DFT results

Q: What does RPBE//rev-vdW-DF2 give for the reaction cyclo[CH2CH2CH2CHCH]* → cyclo[CH2CH2CHCHCH]* + H* on Rh(111)?
A: The activation energy from the adsorbed reactant is 0.62 eV and the transition-state energy referenced to the vapour-phase reactant is 0.47 eV.

Q: What does r2SCAN+rVV10//rev-vdW-DF2 give for conversion of the ring species cyclo[C(C)CHCHCHCH]* to cyclo[C(C)CCHCHCH]* with release of H* onto Ir(211) (remark: the same calculation in rev-vdW-DF2 missed its lab check)?
A: The activation energy from the adsorbed reactant is 0.75 eV.

Q: What does rev-vdW-DF2 give for the reaction cyclo[CH2CHCHCHCHCHCHCH]* → cyclo[CCHCH2CHCHCHCHCH]* + H* on Al-terminated θ-CuAl2(001) (remark: this method missed its lab check; the surface itself rearranges)?
A: The activation energy from the adsorbed reactant is 1.63 eV.

Task: estimate the RPBE//rev-vdW-DF2 result for the reaction Ta(CH3)(NH3)Cl2* → Ta(CH3)(NH2)Cl2* + H* on N-terminated ε-TaN(10-11).
Answer: activation energy from the adsorbed reactant 0.75 eV

Task: estimate the r2SCAN+rVV10//rev-vdW-DF2 result for the reaction CH3CCHCCH* → CH2CCHCCH* + H* on Co/Si-terminated CoSi(100) (remark: the same calculation in rev-vdW-DF2 missed its lab check; the slab's lower magnetic state isn't used).
Answer: activation energy from the adsorbed reactant 0.93 eV

Q: What does optB88-vdW//rev-vdW-DF2 give for the CH3CCH* fragmentation step giving CH3C* + CH* on a NiAl(110) slab with an Al/Ni mixed termination (remark: the same calculation in rev-vdW-DF2 missed its lab check)?
A: The activation energy from the adsorbed reactant is 1.56 eV and the transition-state energy referenced to the vapour-phase reactant is -0.38 eV.

Q: What does r2SCAN+rVV10//rev-vdW-DF2 give for CH3OH(ads) → CH2OH(ads) + H(ads) on the W(110) surface (remark: the same calculation in rev-vdW-DF2 missed its lab check)?
A: The activation energy from the adsorbed reactant is 0.72 eV and the transition-state energy referenced to the vapour-phase reactant is -0.33 eV.

Q: What does rev-vdW-DF2 give for the surface step cyclo[C(CH2CH3)(SiI3)CHCHCHCH]* → cyclo[C(CH2CH3)(SiI2)CHCHCHCH]* + I* on the Ni-terminated δ-Ni2Si(100) surface, axes b < a < c (remark: this method missed its lab check)?
A: The activation energy from the adsorbed reactant is 0.31 eV and the transition-state energy referenced to the vapour-phase reactant is -1.76 eV.

Q: What does optB88-vdW//rev-vdW-DF2 give for the reaction RhH(PF3)* → RhH* + PF3* on Si-terminated MnP-type RhSi(011) (axes b < a < c) (remark: the same calculation in rev-vdW-DF2 missed its lab check)?
A: The activation energy from the adsorbed reactant is 1.49 eV.

Task: estimate the optB88-vdW//rev-vdW-DF2 result for the reaction SiH* → H* + Si* on Si-terminated TiSi(210) (axes b < c < a) (remark: the same calculation in rev-vdW-DF2 missed its lab check).
Answer: activation energy from the adsorbed reactant 0.36 eV

Q: What does RPBE//rev-vdW-DF2 give for the reaction MoO(OH)Br2* → MoO2Br2* + H* on Si-terminated tetragonal MoSi2(112) (remark: the surface itself rearranges; the saddle is mainly another motion than the bond's breaking; further bonds break past the saddle)?
A: The activation energy from the adsorbed reactant is 1.12 eV.

Q: What does r2SCAN+rVV10//rev-vdW-DF2 give for CHC(ads) → C2(ads) + H(ads) on the Mo(111) surface (remark: the same calculation in rev-vdW-DF2 missed its lab check)?
A: The activation energy from the adsorbed reactant is 0.44 eV.

Task: estimate the r2SCAN+rVV10//rev-vdW-DF2 result for the cleavage of one Al–Br bond in adsorbed Al(CH3CH(CH2)CH3)Br2 to give adsorbed Al(CH3CH(CH2)CH3)Br and Br on Al-terminated Al3Ta(110) (remark: the same calculation in rev-vdW-DF2 missed its lab check; the top lies below the separated reactants or products).
Answer: activation energy from the adsorbed reactant 0.37 eV and transition-state energy referenced to the vapour-phase reactant -1.97 eV

Q: What does rev-vdW-DF2 give for the Rh(CH2CHCH2)(CO)* fragmentation step giving Rh(CO)* + CH2CHCH2* on a RhAl(110) slab with an Al/Rh mixed termination (remark: this method missed its lab check; close to its periodic image, so may depend on the cell's size)?
A: The activation energy from the adsorbed reactant is 1.00 eV.

Q: What does optB88-vdW//rev-vdW-DF2 give for Al(CH3)3Cl(ads) → Al(CH3)3(ads) + Cl(ads) on the Ru(0001) surface (remark: the same calculation in rev-vdW-DF2 missed its lab check; a bond is so stretched that an adsorbate may be little more than its pieces; the barrier may be far too high, as the path may not begin at the reactant's lowest pose; further bonds break past the saddle)?
A: The activation energy from the adsorbed reactant is 1.36 eV.

Task: estimate the r2SCAN+rVV10//rev-vdW-DF2 result for the fragmentation of surface-bound SiCl2N(C(CH3)(NCH(CH3)2))(CH(CH3)2) into the adsorbates N,N'-diisopropylacetamidinate and SiCl2 on the nickel/silicon-terminated (111) face of NiSi (iPr-amd: N,N'-diisopropylacetamidinate) (remark: the same calculation in rev-vdW-DF2 missed its lab check).
Answer: activation energy from the adsorbed reactant 1.00 eV

Task: estimate the RPBE//rev-vdW-DF2 result for the surface reaction AlHCl_ads → AlCl_ads + H_ads on IrAl(110), Al/Ir termination (remark: a bond is so stretched that an adsorbate may be little more than its pieces).
Answer: activation energy from the adsorbed reactant 0.13 eV

Task: estimate the optB88-vdW//rev-vdW-DF2 result for the surface reaction SiI_ads → I_ads + Si_ads on the Si termination of PtSi(011) (unit cell with b < a < c) (remark: the same calculation in rev-vdW-DF2 missed its lab check).
Answer: activation energy from the adsorbed reactant 0.07 eV

Task: estimate the RPBE//rev-vdW-DF2 result for CCCC* → CCC* + C* on Si-terminated CoSi2(111) (remark: the surface itself rearranges; the saddle has no imaginary mode on a rigid slab).
Answer: activation energy from the adsorbed reactant 1.87 eV

Q: What does optB88-vdW//rev-vdW-DF2 give for the surface reaction CH3CH(CH2)CH3_ads → CH3CH(CH)CH3_ads + H_ads on CoAl(110), Al/Co termination (remark: the same calculation in rev-vdW-DF2 missed its lab check)?
A: The activation energy from the adsorbed reactant is 0.29 eV.

Task: estimate the rev-vdW-DF2 result for CH3CH2CH2C(ads) → CH3CH2CHC(ads) + H(ads) on the Pt(111) surface (remark: this method missed its lab check).
Answer: activation energy from the adsorbed reactant 0.91 eV

Task: estimate the optB88-vdW//rev-vdW-DF2 result for the reaction cyclo[CH(SiH2)CHCHCHCH]* → cyclo[CH(SiH)CHCHCHCH]* + H* on Si-terminated C54-TiSi2(111) (remark: the same calculation in rev-vdW-DF2 missed its lab check).
Answer: activation energy from the adsorbed reactant 0.29 eV

Task: estimate the optB88-vdW//rev-vdW-DF2 result for the elementary step CH2CHCH2* + * → CH2CH* + CH2* on Si-terminated NiSi2(111) (remark: the same calculation in rev-vdW-DF2 missed its lab check).
Answer: activation energy from the adsorbed reactant 1.86 eV

Task: estimate the rev-vdW-DF2 result for the reaction Al(acac)(CH3)* → Al(acac)* + CH3* on Ni(111) (acac: acetylacetonate) (remark: this method missed its lab check; the barrier may be too low, as DFT didn't follow the whole path).
Answer: activation energy from the adsorbed reactant 0.90 eV